Simulation summary

| Formula | Theory | Remark | Mean electron effective mass [m_e] |
|---|---|---|---|
| amorphous GaZnO_x with Ga/Zn = 2/1 (atomic ratio) | TASK | a learned potential made the glass; not checked against measurements | 0.337 |
| amorphous indium gallium zinc oxide with In:Ga:Zn = 3:2:1 | TASK | a learned potential made the glass; not checked against measurements | 0.277 |